DFT results

Q: What does r2SCAN meta-GGA give for AgGeF5 (C2/c, no. 15)?
A: The density is 4.40 g cm⁻³, the E_hull (compound itself excluded from the hull) is -26 meV per atom and the atomization energy per atom is 3.84 eV per atom.

Q: What does the study of a defect (r2SCAN+rVV10, against HSE06's band edges) give for interstitial H in InAl2Sb3 (P3m1)?
A: The formation energy of the defect with the Fermi level at mid-gap, under growth conditions that favour it is 1.37 eV.

Task: estimate the r2SCAN+U+rVV10 result for MnCrHfO7 (P-3, no. 147).
Answer: V/N 12 Å3/atom

Q: What does vdW-DF-cx give for Y2Sc2O4(OH)2Se (R-3m)?
A: The density is 4.55 g cm⁻³ and the E_hull (compound itself excluded from the hull) is 69 meV per atom.

Task: estimate the r2SCAN meta-GGA result for Hf2Ge2SbTe (P4mm, no. 99).
Answer: weighted surface energy of the Wulff shape 0.76 J/m2, fractional area of the dominant set of symmetry-equivalent faces on the Wulff polyhedron 47 %, flatness of the crystal's equilibrium form 2.27, Wulff shape elongation 1, equilibrium morphology sphericity 0.82 and 5 nm particle formation energy -0.467 eV per atom

Q: What does r2SCAN meta-GGA give for the (120) surface of Zn5TeS4 (I-4)?
A: The E_surf is 0.5 J/m2.

Q: What does r2SCAN+DMFT at 600 K, paramagnetic give for copper metavanadate (Cmce, no. 64) (double counting: following, kelvin: 600)?
A: The largest dynamically screened local magnetic moment along a single axis in the paramagnetic phase (DMFT) is 0.81 μ_B and the largest DMFT instantaneous local moment m_inst along the spin quantisation axis is 0.92 μ_B.

Q: What does r2SCAN meta-GGA give for the (010) surface of Co5Ni2Pt5 (P21/m)?
A: The r²SCAN adsorption energy of O is 0.73 eV.

Task: estimate the r2SCAN meta-GGA result for Fe4GaAl5 (Pmmm, no. 47).
Answer: charge-current spin polarization Pj (majority spin positive) 0.00 %, smallest unscreened plasma frequency for any polarisation direction 1.75 eV, maximum directional plasma frequency ωp,max 2.75 eV, resistivity × mean free path (ρλ) 29.3 10⁻¹⁶ Ω m², ρλ along the best axis 20.2 10⁻¹⁶ Ω m² and ρ × λ (worst-case axis) 49.6 10⁻¹⁶ Ω m²

Q: What does r2SCAN+rVV10 give for Ag2BeSiSe4 (Pc)?
A: The rigidity modulus is 20 GPa and the E-modulus is 54 GPa.

Q: What does DD-RSH-CAM with spin-orbit coupling give for Li2Sr3CaY2Mg10N12 (P3m1, no. 156)?
A: The computed minimum direct energy gap less the fundamental gap with the dielectric-dependent range-separated hybrid DD-RSH-CAM is 0.00 eV.

Q: What does r2SCAN meta-GGA give for K3PtO4 (Pnnm, no. 58)?
A: The ΔHf is -1.2 eV per atom.

Q: What does r2SCAN meta-GGA give for B2CN2 (P3m1)?
A: The ΔHf is -1.0 eV per atom.

Q: What does r2SCAN, harmonic give for Ca3Pt2 (R-3, no. 148)?
A: The min. optical phonon freq. at Γ (DFT-r2SCAN, neg. if imag.) is 53 1/cm, the max. phonon frequency at q = 0 (r2SCAN, without NAC) is 231 1/cm, the lowest wavenumber of the cell-doubling phonons calculated with r2SCAN (negative if imaginary) is 36 1/cm, the largest-magnitude imaginary frequency in the r2SCAN phonon spectrum (shown as negative, 0 if none) is 0 1/cm, the highest phonon frequency calculated with r2SCAN is 235 1/cm and the mean vibrational frequency from the r²SCAN functional is 127 1/cm.

Task: estimate the HSE06 hybrid DFT result for ScAl3N4 (Pmn21, no. 31).
Answer: computed smallest valence-to-conduction band separation at the same k-point 5.06 eV, density 3.36 g cm⁻³ and E_hull (compound itself excluded from the hull) 111 meV per atom

Q: What does r2SCAN+U give for Tl2Ti5O11 (P21/m)?
A: The B0 is 34 GPa.